Calculated properties

optB88-vdW predicts that Nb_Ti in HfTi2B4 (Immm, no. 71) (1 out of 10) has a density of states within about 0.4 eV of the Fermi level of 0.343 states/eV per atom. r²SCAN predicts that the (110) surface of Ti2TaNi (P4/mmm) (6.3 Å film) has a work function of 4.26 eV. GGA-PBEsol gives Cu_Ag (site 1 of 2) in CoAg (P3m1, no. 156) (1 out of 18) a substitution energy of -0.16 eV. DFT-LDA gives a neutral Cu-on-Al antisite (site 5 of 5) in Ag2Cu5Al5 (P3m1) (48-atom cell, from the pure elements) (remark: doubtful: it includes the strain energy of another functional's geometry) a formation energy of -0.40 eV. r²SCAN predicts that ReSi11N16 (P1, no. 1) has a largest spin moment on one atom of 0.481 μB. AK13 predicts that N substituting for O (site 3 of 3) in Ca2NiWO6 (P21/c) (1 in 24) (remark: doubtful) has a calculated widest gap near the Fermi level of 0.402 eV. GGA-PBEsol predicts that neutral V_As (site 3 of 6) in In6GaNAs6 (Cm, no. 8) (42-atom supercell) has a calculated gap between filled and empty levels of 0.000 eV. v2-sregTM predicts that the MgYPdAg(110) surface (F-43m, no. 216) (d_slab = 21.6 Å) has a density of states within about 0.2 eV of the Fermi level of 0.676 states/eV per atom.